Simulation summary

crystal	case	theory	remark	activation barrier from the separately adsorbed reactants [eV]
N2H4* + Br* → NH2NH* + HBr* on Mo(110) predosed to 5.3 Br per nm²	1.12 nm² cell	RPBE//rev-vdW-DF2	the layer rearranges into a higher form than its reference, and a lower one may exist; a lower minimum lies just before the saddle	1.77
reaction CH3NC(CH3)NCH2* + O* → CH3NC(CH3)NCH* + OH* on the Ru(0001) surface	-	rev-vdW-DF2	this method missed its lab check	1.53
the reaction CHCHCH* + O* → CHCHC* + OH* on Rh(211)	-	r2SCAN+rVV10//rev-vdW-DF2	the same calculation in rev-vdW-DF2 missed its lab check; the slab's lower magnetic state isn't used	1.16